fcc Pt(100) on orthorhombic NiGe(001)
functional: r2SCAN+rVV10
interfacial work of separation: 4.04 J m-2
minimum atom–atom distance between film and substrate: 2.36 Å
Φ(film) − Φ(substrate): 1.26 eV

Fm-3m TiN(100) on C2/m Zn2V2O7(021)
functional: r2SCAN+rVV10
remark: this method failed a lab check: work of separation
interfacial work of separation: 1.41 J m-2

cubic MgS(100) on tetragonal PbTiO₃(100)
functional: r2SCAN+rVV10
interfacial work of separation: 0.694 J m-2
minimum atom–atom distance between film and substrate: 2.09 Å
interface dipole Δ: 0.476 eV

rhombohedral Ga₂O₃(101̄1) on cubic BP(110)
functional: r2SCAN+rVV10
interfacial work of separation: 2.39 J m-2
minimum atom–atom distance between film and substrate: 1.45 Å
interface dipole Δ: -0.765 eV